| crystal | system | functional | work function [eV] |
|---|---|---|---|
| FeH2O2 | 2D sheet, biaxial in-plane strain ε = +1% | WC | 1.5 |